Relaxed structures from a DFT study of the aqueous half-reaction [WO2Cl2(OH)(H2O)]⁻ + e⁻ ⇌ [WOCl2(OH)3]²⁻

They can include metastable forms and fragments. Learned potentials proposed many of the starting structures.

A dissolved species (2 Cl, 3 H, 4 O and 1 W atoms, charge -2, doublet), relaxed in B3LYP-D4 in a continuum of water:
10
pbc="F F F"
W 0.071 0.369 -0.071
Cl -2.378 0.853 0.518
Cl -0.295 -0.185 -2.547
O -0.568 -1.553 0.137
O 1.947 -0.252 -0.264
O 0.49 0.459 1.867
O 0.214 2.053 -0.545
H -1.354 -1.834 -0.351
H 2.16 -0.554 -1.161
H -0.287 0.644 2.417

A dissolved species (2 Cl, 1 H, 3 O and 1 W atoms, charge -2, doublet), relaxed in B3LYP-D4 in a continuum of water:
7
pbc="F F F"
W 0.445 0.088 0.063
Cl 1.094 1.311 -2.003
Cl -0.542 -1.16 1.995
O -1.394 -0.012 -0.721
O 1.581 -1.244 -0.29
O 0.836 1.492 1.095
H -2.019 -0.475 -0.139

A dissolved species (2 Cl, 3 H, 4 O and 1 W atoms, charge -2, doublet), relaxed in B3LYP-D4 in a continuum of water:
10
pbc="F F F"
W -0.159 0.353 0.172
Cl 2.043 0.758 1.256
Cl 1.351 -1.561 -1.183
O 0.383 1.451 -1.417
O -1.657 -0.273 -0.962
O -0.518 -1.249 1.329
O -0.943 1.572 1.128
H 0.269 -1.624 1.751
H 1.333 1.63 -1.473
H -2.101 -1.057 -0.601

A dissolved species (2 Cl, 3 H, 4 O and 1 W atoms, charge -2, doublet), relaxed in B3LYP-D4 in a continuum of water:
10
pbc="F F F"
W -0.166 -0.336 0.249
Cl 0.592 0.635 -2.277
Cl -1.525 -1.865 -1.157
O 1.081 1.044 0.929
O -0.764 -1.01 1.732
O -1.509 1.141 0.01
O 1.461 -1.475 -0.026
H 2.284 -1.059 0.273
H -2.131 0.999 -0.719
H 0.677 1.925 0.986

A dissolved species (2 Cl, 3 H, 4 O and 1 W atoms, charge -2, doublet), relaxed in B3LYP-D4 in a continuum of water:
10
pbc="F F F"
W 0.473 -0.227 0.049
Cl 1.895 -0.295 2.082
Cl -1.029 1.615 1.573
O -0.872 0.208 -1.341
O 1.388 1.468 -0.509
O -0.818 -1.489 0.928
O 1.44 -1.385 -0.808
H -1.673 -0.339 -1.335
H 0.914 1.943 -1.209
H -1.718 -1.498 0.57

A dissolved species with 12 outer waters (2 Cl, 27 H, 16 O and 1 W atoms, charge -2, doublet), relaxed in B3LYP-D4 in a continuum of water:
46
pbc="F F F"
W -0.505 0.572 -0.941
Cl -2.979 0.856 -0.394
Cl -0.959 0.22 -3.47
O -1.067 -1.411 -0.932
O 1.351 -0.048 -1.126
O -0.115 0.66 1
O -0.402 2.274 -1.343
H -1.945 -1.608 -1.289
H 1.606 -0.456 -1.982
H -0.819 1.075 1.556
O 0.424 -1.286 2.835
H 1.381 -1.525 2.821
H 0.324 -0.593 2.138
O 1.81 -1.41 -3.579
H 1.438 -2.192 -3.102
H 1.011 -0.939 -3.887
O -2.075 -0.554 4.014
H -2.634 -0.957 3.306
H -1.169 -0.851 3.789
O 2.002 2.172 1.846
H 1.961 2.145 2.813
H 1.213 1.653 1.544
O 3.102 -1.879 2.506
H 3.264 -1.179 1.818
H 3.681 -1.643 3.245
O 0.614 -3.278 -1.961
H 0.059 -3.959 -2.369
H -0.025 -2.614 -1.586
O -1.12 -2.992 1.289
H -1.03 -2.466 0.456
H -0.537 -2.507 1.919
O -2.011 1.834 2.635
H -2.096 1.037 3.215
H -2.723 1.742 1.979
O -3.436 -1.595 1.819
H -2.666 -2.185 1.62
H -3.353 -0.876 1.164
O 3.411 0.08 0.643
H 3.102 0.865 1.148
H 2.69 -0.031 -0.029
O -1.052 3.499 -3.675
H -0.81 3.176 -2.772
H -1.195 2.662 -4.151
O 1.142 4.786 -4.746
H 0.348 4.329 -4.376
H 0.787 5.398 -5.408

A dissolved species with 12 outer waters (2 Cl, 27 H, 16 O and 1 W atoms, charge -2, doublet), relaxed in B3LYP-D4 in a continuum of water:
46
pbc="F F F"
W 0.07 0.223 0.168
Cl -2.372 0.963 0.862
Cl -0.733 -0.32 -2.243
O -0.749 -1.604 0.502
O 1.837 -0.491 -0.183
O 0.666 0.328 2.039
O 0.256 1.89 -0.38
H -1.596 -1.854 0.087
H 2.19 -0.497 -1.106
H -0.034 0.452 2.715
O -1.258 3.842 -1.56
H -0.667 3.185 -1.119
H -1.991 3.28 -1.892
O 4.62 -1.602 2.991
H 4.919 -2.029 3.808
H 3.642 -1.758 2.971
O -1.525 0.272 3.904
H -1.436 -0.699 3.746
H -2.089 0.571 3.167
O 2.033 2.383 -2.476
H 1.39 2.235 -1.746
H 1.489 2.674 -3.224
O 3.059 -0.202 -2.647
H 2.544 -0.721 -3.302
H 2.715 0.719 -2.713
O 1.903 -1.997 2.885
H 1.729 -2.609 2.133
H 1.518 -1.138 2.584
O 1.346 -1.774 -4.223
H 0.6 -1.421 -3.697
H 1.183 -1.458 -5.125
O -3.17 1.838 -2.165
H -2.498 1.196 -2.465
H -3.211 1.66 -1.205
O 1.123 -3.572 0.686
H 0.399 -2.909 0.541
H 0.67 -4.368 1.001
O -2.294 5.282 0.542
H -2.487 6.166 0.197
H -1.927 4.786 -0.232
O -3.36 -1.714 -0.741
H -3.405 -0.88 -0.236
H -2.915 -1.454 -1.567
O -1.06 -2.351 3.142
H -0.12 -2.423 3.39
H -1.007 -2.099 2.186

A dissolved species with 12 outer waters (2 Cl, 27 H, 16 O and 1 W atoms, charge -2, doublet), relaxed in B3LYP-D4 in a continuum of water:
46
pbc="F F F"
W -0.131 0.331 0.347
Cl -0.839 -2.312 1.238
Cl -1.87 -0.28 -1.319
O 0.176 1.867 -0.368
O -1.588 0.765 1.664
O 1.271 -0.776 -0.584
O 1.076 0.336 1.911
H -2.44 0.301 1.532
H 0.985 -1.612 -1.023
H 1.943 -0.093 1.764
O -0.806 1.834 -5.881
H -0.892 1.319 -6.696
H -0.54 1.175 -5.196
O 3.348 -1.289 1.076
H 2.682 -1.16 0.354
H 2.973 -2.035 1.593
O -2.249 3.485 1.528
H -2.04 2.524 1.551
H -1.387 3.915 1.721
O -3.759 -1.107 1.552
H -4.185 -1.114 0.681
H -2.974 -1.685 1.443
O -0.453 -2.722 -4.147
H -0.26 -1.753 -4.181
H 0.153 -3.124 -4.786
O 0.306 4.518 2.125
H 0.298 5.3 2.696
H 0.588 3.77 2.716
O 0.98 2.384 3.673
H 1.122 1.661 3.008
H 0.125 2.115 4.076
O 2.34 0.466 -2.721
H 3.063 -0.095 -3.039
H 2.021 0.026 -1.887
O -0.064 0.005 -3.95
H 0.841 0.184 -3.588
H -0.647 0.047 -3.164
O -1.513 1.282 4.309
H -1.375 0.446 4.778
H -1.539 1.035 3.345
O 0.452 -3.228 -1.579
H -0.272 -3.185 -0.928
H 0.043 -3.095 -2.467
O 1.923 -3.256 2.498
H 1.045 -3.008 2.133
H 2.068 -4.164 2.19

A dissolved species with 12 outer waters (2 Cl, 27 H, 16 O and 1 W atoms, charge -2, doublet), relaxed in B3LYP-D4 in a continuum of water:
46
pbc="F F F"
W -0.052 -0.026 -0.581
Cl -0.523 -2.439 0.927
Cl -1.36 -1.316 -2.241
O 0.136 1.357 -1.599
O -1.713 0.505 0.411
O 1.577 -1.098 -1.062
O 0.933 0.505 1.048
H -2.398 -0.159 0.647
H 1.433 -1.996 -1.426
H 1.851 0.17 1.095
O 5.647 -0.362 -0.506
H 6.15 -1.156 -0.741
H 4.929 -0.682 0.094
O -3.561 -1.473 1.184
H -2.775 -2.054 1.191
H -3.968 -1.619 0.298
O -1.665 2.809 1.824
H -1.765 1.95 1.335
H -0.98 2.594 2.494
O 0.973 -3.857 -1.481
H 0.401 -3.623 -0.718
H 0.353 -3.969 -2.219
O -3.538 1.833 -1.31
H -2.854 1.418 -0.741
H -3.219 2.747 -1.468
O -0.328 3.891 -0.328
H -0.771 3.564 0.496
H -0.069 3.069 -0.79
O 3.406 -1.002 0.888
H 2.797 -1.151 0.117
H 3.121 -1.668 1.553
O 0.458 1.812 3.345
H 0.157 1.164 4
H 0.633 1.282 2.521
O -4.457 -1.655 -1.433
H -3.546 -1.537 -1.773
H -4.717 -2.541 -1.729
O -2.568 4.441 -1.794
H -1.738 4.33 -1.261
H -3.081 5.112 -1.32
O 2.147 -2.76 2.641
H 2.402 -3.693 2.573
H 1.293 -2.701 2.156
O 3.616 0.194 -2.458
H 4.373 0.03 -1.857
H 2.859 -0.241 -2.004
